First-principles data

Hf(OEt)4 adsorbed on bare Ru(0001), coverage 0.63 per nm², intact
functional: vdW-DF2
shortest bond from adsorbate Hf to surface Ru: 2.72 Å